Relaxed structures from a DFT study of the aqueous cleavage of the Mo-O bond of MoO2(OH)-OMoO2OH (a cluster model of MoO3) by HF2⁻; 2 further explicit waters

They can include metastable forms and fragments. Learned potentials proposed many of the starting structures.

The reactants' complex (2 F, 7 H, 2 Mo and 9 O atoms, charge -1, singlet), relaxed in B3LYP-D4 in a continuum of water:
20
pbc="F F F"
O 1.582 0.769 3.261
Mo 0.816 0.271 1.811
O 0.192 -1.34 2.012
O 1.987 0.279 0.477
O -0.604 1.432 1.384
Mo -1.909 1.564 0.007
O -2.924 2.933 0.253
O -2.877 0.109 0.005
O -1.093 1.712 -1.532
F 4.245 1.255 0.299
F -0.182 -2.161 -1.894
O 0.87 0.011 -1.902
O -1.493 -2.124 0.114
H 1.364 0.086 -1.027
H 3.342 0.868 0.381
H 0.115 0.68 -1.837
H 0.422 -0.956 -1.922
H -2.089 -1.312 0.045
H -0.914 -2.165 -0.793
H -0.85 -1.912 0.857

The products' complex (2 F, 7 H, 2 Mo and 9 O atoms, charge -1, singlet), relaxed in B3LYP-D4 in a continuum of water:
20
pbc="F F F"
O -1.301 1.986 0.545
Mo -2.457 0.673 0.464
O -3.971 1.199 1.095
O -2.75 0.15 -1.328
O -1.858 -0.67 1.411
Mo 1.171 -0.97 -2.159
O 1.259 -2.047 -0.801
O 2.191 -1.563 -3.402
O 1.729 0.604 -1.683
F 1.878 0.379 2.341
F -0.629 -0.861 -2.788
O 1.265 1.883 0.55
O 0.564 -1.52 1.673
H -2.002 -0.208 -1.851
H 1.489 1.405 -0.308
H 1.158 -0.691 1.996
H 0.247 1.948 0.568
H 1.556 1.247 1.348
H 0.856 -1.75 0.738
H -0.397 -1.194 1.592

An intermediate (2 F, 7 H, 2 Mo and 9 O atoms, charge -1, singlet), relaxed in B3LYP-D4 in a continuum of water:
20
pbc="F F F"
O 3.88 -0.035 1.468
Mo 2.235 -0.324 1.02
O 2.169 -0.973 -0.613
O 1.521 -1.474 2.114
O 1.256 1.277 1.101
Mo -0.449 2.082 0.753
O -0.257 3.484 1.693
O -1.41 0.969 1.626
O -1.086 -1.8 1.126
F 0.189 1.943 -1.118
F -1.968 2.753 -0.268
O -0.176 -1.86 -1.258
O -1.107 0.101 -2.622
H -0.222 -1.84 1.596
H -0.618 -1.853 -0.319
H -0.692 0.862 -2.158
H -1.375 -0.876 1.28
H -0.606 -1.108 -1.812
H -2.064 0.234 -2.53
H 0.782 -1.561 -1.08

An intermediate (2 F, 7 H, 2 Mo and 9 O atoms, charge -1, singlet), relaxed in B3LYP-D4 in a continuum of water:
20
pbc="F F F"
O -3.05 0.095 1.101
Mo -1.519 0.844 0.969
O -1.862 2.464 0.536
O 0.791 1.41 1.019
O -0.939 0.194 -0.725
Mo 0.023 -0.311 -2.267
O -0.806 -1.776 -2.599
O -0.587 0.804 -3.403
O 1.191 -1.747 -0.612
F 1.505 0.84 -1.399
F 1.602 -0.863 -3.277
O -0.466 -1.204 1.492
O -1.198 1.034 2.871
H 1.161 1.26 0.108
H 1.254 -2.68 -0.872
H 0.019 -1.191 2.331
H 0.945 2.345 1.221
H -0.348 1.417 3.141
H 0.182 -1.477 0.799
H 2.102 -1.46 -0.435

An intermediate (2 F, 7 H, 2 Mo and 9 O atoms, charge -1, singlet), relaxed in B3LYP-D4 in a continuum of water:
20
pbc="F F F"
O 2.704 -0.141 -0.547
Mo 1.336 0.189 -1.578
O 1.766 1.388 -2.743
O 0.852 -1.279 -2.37
O -0.154 0.788 -0.509
Mo -1.815 -0.303 0.676
O -2.885 -1.334 1.494
O -2.514 1.235 0.852
O -0.472 -2.071 0.136
F -0.477 -0.188 2.033
F -2.371 -0.704 -1.108
O 1.972 -2.176 1.194
O -0.683 3.335 -0.257
H -0.048 3.817 0.296
H -0.246 -2.131 -0.813
H 2.36 -1.449 0.653
H 2.021 -1.863 2.111
H -1.472 3.227 0.301
H -0.287 1.788 -0.429
H 0.412 -2.127 0.608

An intermediate (2 F, 7 H, 2 Mo and 9 O atoms, charge -1, singlet), relaxed in B3LYP-D4 in a continuum of water:
20
pbc="F F F"
O 0.224 -2.792 0.7
Mo 1.284 -1.545 1.298
O 2.512 -1.212 0.104
O 2.037 -2.086 2.757
O 0.283 0.027 1.626
Mo -0.377 1.747 1.238
O -0.256 2.468 2.769
O 0.9 2.344 0.276
O -2.042 0.524 0.643
F -1.715 2.972 0.542
F -0.216 -0.323 -2.853
O 1.729 0.584 -1.783
O -1.671 -1.493 -0.859
H 0.623 0.075 -2.39
H -1.88 -0.318 0.056
H -2.763 1.029 0.231
H 2.078 -0.108 -1.165
H 1.45 1.311 -1.186
H -1.167 -1.134 -1.623
H -1.032 -2.071 -0.382

An intermediate (2 F, 7 H, 2 Mo and 9 O atoms, charge -1, singlet), relaxed in B3LYP-D4 in a continuum of water:
20
pbc="F F F"
O -2.349 -2.973 0.955
Mo -1.741 -1.531 0.232
O -2.485 -0.157 0.995
O -2.132 -1.543 -1.492
O 0.113 -1.435 0.451
Mo 1.827 -0.838 -0.149
O 2.812 -1.874 0.776
O 1.86 -1.494 -1.717
O 1.501 0.517 1.722
F 3.153 0.545 -0.393
F -1.238 0.139 -2.982
O 0.588 0.921 -1.065
O -0.714 1.916 1.112
H 0.06 1.425 -0.403
H 0.7 1.099 1.652
H 2.246 1.112 1.907
H -0.039 0.658 -1.771
H -1.655 -0.568 -2.387
H -1.482 1.298 1.152
H -1.026 2.785 1.404

The products' complex (2 F, 7 H, 2 Mo and 9 O atoms, charge -1, singlet), relaxed in B3LYP-D4 in a continuum of water:
20
pbc="F F F"
O -1.671 -1.39 2.48
Mo 0.185 -1.158 2.307
O 0.577 0.538 2.187
O 0.93 -1.841 3.708
O 0.777 -1.966 0.861
Mo 0.349 0.794 -2.094
O -0.062 0.132 -3.596
O -0.963 0.373 -1.079
O 1.187 1.71 -0.129
F 2.248 1.194 -2.477
F -0.038 2.62 -2.442
O 1.322 -0.958 -1.401
O -3.117 -0.331 0.53
H -3.553 0.49 0.807
H -2.261 -0.987 1.77
H 1.093 -1.349 -0.478
H 2.289 -0.949 -1.499
H -2.394 -0.045 -0.072
H 0.958 1.273 0.737
H 2.146 1.851 -0.122

The products' complex (2 F, 7 H, 2 Mo and 9 O atoms, charge -1, singlet), relaxed in B3LYP-D4 in a continuum of water:
20
pbc="F F F"
O 1.34 1.934 -0.479
Mo 1.06 1.914 1.423
O -0.648 1.698 1.686
O 0.995 -1.735 0.968
O 1.925 0.574 2.127
Mo -1.804 -0.706 -1.652
O -1.615 -0.7 -3.339
O -1.512 -0.69 0.644
O -3.476 -0.872 -1.415
F -1.653 1.169 -1.341
F -1.268 -2.504 -1.294
O 1.596 3.379 2.161
O 0.492 -0.504 -1.431
H 1.436 -1.026 1.493
H 1.377 -2.579 1.252
H 0.799 0.411 -1.216
H 2.168 2.306 -0.828
H -0.719 -1.221 0.898
H 0.827 -1.052 -0.68
H -1.321 0.205 1.021

The reactants' complex (2 F, 7 H, 2 Mo and 9 O atoms, charge -1, singlet), relaxed in B3LYP-D4 in a continuum of water:
20
pbc="F F F"
O 2.494 1.06 -2.135
Mo 1.626 0.949 -0.677
O 2.75 1.352 0.54
O 0.595 2.559 -0.81
O 1.661 -1.007 -0.407
Mo 0.798 -2.147 0.763
O -1.055 -2.185 0.547
O 1.313 -3.724 0.362
O 1.273 -1.861 2.383
F -2.718 0.997 -1.084
F -2.405 0 0.982
O -0.258 0.21 -1.839
O 0.126 0.581 1.126
H -0.376 -0.754 -1.844
H -1.631 -1.396 0.77
H 0.061 2.788 -0.031
H -2.629 0.551 -0.142
H -1.139 0.583 -1.604
H -0.864 0.512 1.106
H 0.379 0.931 1.992
